Crystal & Symmetry & System & Theory & Volume [Å³/atom] \\
\hline
PbSnNb2O6 & P4/mmm & +0.8% biaxial strain in the (100) plane & DFT (PBEsol) & 13.2 \\
CoPd$_3$Ni$_2$ & Amm2, orthorhombic & - & DFT (PBEsol) & 12.7 \\
Sr$_2$TiSnO$_6$ & Fm$\bar{3}$m, cubic & - & PET-MAD-S 1.6 (machine-learned potential) & 12.7 \\
HfZr$_3$C$_3$N & R3m, rhombohedral & - & DFT (r2SCAN) & 12.7 \\
NbW$_2$Mo$_3$S$_6$Se$_6$ & P$\bar{6}$2m, hexagonal & [0001] axis strained uniaxially by +1.5% & GFN1-xTB (tight binding) & 18.2 \\
InGaAlSb$_3$ & Imm2, orthorhombic & [001] axis strained uniaxially by -0.5% & PBE+D3 & 31.6 \\
Ti3Co2Ni2Si5 & Pmm2 & +3% biaxial strain in the (001) plane & MACE-MPA-0 (machine-learned potential) & 14.5 \\
HfNb$_3$N$_4$ & R$\bar{3}$m, rhombohedral & P = 8 GPa & DFT (PBEsol) & 10.5 \\
Eu$_2$SSe & R$\bar{3}$m, rhombohedral & - & SevenNet-0 (machine-learned potential) & 27.1 \\
AgCuI2 & R-3m & - & DFT (PBEsol) & 24.3 \\
NaLiNb$_2$O$_6$ & R3, rhombohedral & (11$\bar{2}$0)-plane biaxial strain: +1.5% & DFT (PBEsol) & 11.6 \\
half-Heusler IrMnSb & F$\bar{4}$3m, cubic & - & DFT (PBE) & 19.5 \\
BaCaV$_2$O$_7$ & Immm, orthorhombic & - & PBE+U & 12.8 \\
CoAgCu$_3$ & Imm2, orthorhombic & - & DFT (PBE) & 13.0 \\
Ni$_2$Al$_5$ & R$\bar{3}$m, rhombohedral & (0001)-plane biaxial strain: -0.8% & EAM (force field) & 13.7 \\
SrCa$_3$Zn$_2$N$_4$ & Amm2, orthorhombic & - & DFT (PBEsol) & 16.4 \\